Simulation summary

orthorhombic Al5 As5 Ga1 P1 (space group Pmm2), substitutional Sb impurity at the P site, 1 in 4 by DFT-HSE06 -> substitution energy 0.9 eV